{"formula": "Mo2NbTa", "sg": "Cmm2", "case": "(010) facet, film 9.2 angstroms in thickness", "xc": "r2SCAN+SOC", "calculated electronic band gap [eV]": 0.0}
{"formula": "Cu2Pd3W", "sg": "P4/mmm", "xc": "r2SCAN+SOC", "remark": "doubtful: it includes the strain energy of another functional's geometry", "formation enthalpy [eV per atom]": -0.1}
{"formula": "Pd6Y2Sb3", "sg": "P-62m", "xc": "TM", "DOS near E_F (about ±0.4 eV) [states/eV per atom]": 0.442}
{"formula": "Ga12TiY3", "sg": "P4/mmm", "case": "neutral Ga_{i}, 32-atom cell, μ_i = μ_i(pure element)", "xc": "r2SCAN+SOC", "E_form [eV]": 0.5}
{"formula": "CdPb2STe2", "sg": "P-3m1", "case": "(11-20) facet, film 10.8 angstroms in thickness", "xc": "PBEsol", "electron affinity [eV]": 3.9}
{"formula": "Ti3ScSr4O12", "sg": "Im-3m", "xc": "PBEsol", "DOS near E_F (about ±0.4 eV) [states/eV per atom]": 0.360}
{"formula": "PtS2Cl2", "sg": "C2/m", "case": "isolated sheet, 3-layer stack", "xc": "rVV10", "cleaving energy [J/m²]": 0.4}
{"formula": "AlB2-type MgB2", "case": "Ru_{Mg}, 1 out of 18", "xc": "HSE06", "DOS near E_F (about ±0.4 eV) [states/eV per atom]": 0.190}
{"formula": "AuAsTe", "sg": "Cm", "case": "(010) facet, film 6.0 angstroms in thickness", "xc": "PBEsol", "DOS near E_F (about ±0.2 eV) [states/eV per atom]": 0.089}
{"formula": "Mn2TaS6", "sg": "C2/m", "case": "neutral V_{Mn}, 27-atom supercell", "xc": "HSE06", "DOS near E_F (about ±0.4 eV) [states/eV per atom]": 0.092, "spin polarization near E_F [%]": 66.06, "M_tot per cell [μB]": 14, "highest spin moment of any atom [μB]": 3.349}
{"formula": "Co3PdNi6", "sg": "P21/m", "case": "Fe substituting for Pd, 1 in 4", "xc": "PBEsol", "energy of substitution [eV]": -0.3}
{"formula": "InPd6Zr", "sg": "P4/mmm", "xc": "AM05", "DOS near E_F (about ±0.4 eV) [states/eV per atom]": 0.458}
{"formula": "Al3GaAs4", "sg": "P3m1", "case": "neutral Ga_{As} (site 7 of 8), 64-atom supercell", "xc": "HSE06", "remark": "doubtful", "M_tot per cell [μB]": 0.500, "highest spin moment of any atom [μB]": 0.107}
{"formula": "In3Pd4Hf", "sg": "I4/mmm", "case": "neutral Pd_{Hf}, 32-atom cell, μ_i = μ_i(pure element)", "xc": "PBEsol", "remark": "doubtful", "E_form [eV]": 1.1}
{"formula": "Al4InP2As3", "sg": "Imm2", "case": "Sn_{Al} (site 1 of 4), 1 out of 12", "xc": "mBEEF", "remark": "doubtful: it includes the strain energy of another functional's geometry", "energy of substitution [eV]": 2.4}
{"formula": "AgSc3Mg4", "sg": "P4/mmm", "case": "(110) facet, film 12.3 angstroms in thickness", "xc": "r²SCAN", "DOS near E_F (about ±0.2 eV) [states/eV per atom]": 0.918}
{"formula": "CoRhRu", "sg": "I4mm", "case": "(110) facet, film 9.3 angstroms in thickness", "xc": "HSE06", "calculated electronic band gap [eV]": 0.0}
{"formula": "Al2NiPtTi2", "sg": "P-6m2", "case": "(11-20) facet, film 6.5 angstroms in thickness", "xc": "HISS", "vacuum work function [eV]": 4.8}
{"formula": "Cu10HfY", "sg": "Pmmm", "case": "neutral V_{Cu} (site 1 of 5), 24-atom supercell", "xc": "r²SCAN", "DOS near E_F (about ±0.4 eV) [states/eV per atom]": 0.539}
{"formula": "SnAu2BaS4", "sg": "I222", "xc": "PBEsol", "electron band mass [m_0]": 0.40}
{"formula": "RbNdS2", "sg": "R-3m", "case": "(11-20) surface, 4.1 Å film", "xc": "HSE06", "magnetization M [μB/atom]": 0.8}
{"formula": "MgMnBi2S4Br2", "sg": "C2/m", "case": "(110) surface, 11.1 Å film", "xc": "TASK", "remark": "not the ground state", "valence band maximum below the vacuum level [eV]": 5.7}
{"formula": "SnNiLa3", "sg": "P63/mmc", "case": "(10-10) facet, film 12.8 angstroms in thickness", "xc": "HSE06", "remark": "doubtful: it includes the strain energy of another functional's geometry", "specific surface energy [J/m²]": 0.6}
{"formula": "CdIn2O4", "sg": "I41/amd", "case": "Bi substituting for Cd, 1 in 4", "xc": "vdW-DF-cx", "remark": "doubtful: it includes the strain energy of another functional's geometry", "energy of substitution [eV]": 1.0}